Compound	Symmetry	Theory	Average net Bader charge per K atom [e]	Average net Bader charge per Hg atom [e]	Average net Bader charge per Br atom [e]	Average net Bader charge per Cl atom [e]
K2HgBr2Cl2	Pbam, No. 55	r2SCAN+rVV10	0.85	0.86	-0.61	-0.67